Q: What does transition-state theory on r2SCAN+rVV10 give for a single Cl adatom on the Cu(111) surface (remark: this method missed its lab check on barriers; only a scale, as the barrier is under 3 kT)?
A: The k_hop per path along the easiest direction (T = 100 °C) is 1.6e+11 s⁻¹, the k_hop per path along the easiest direction (T = 250 °C) is 3.4e+11 s⁻¹ and the k_hop per path along the easiest direction (T = 400 °C) is 5.2e+11 s⁻¹.